Calculated properties

DFT-PBEsol run on ordered Cd0.5Hg0.5S0.25Te0.75 (No. 160), (11-20) facet, 6.7 Å slab finished: E_surf = 0.22 J/m2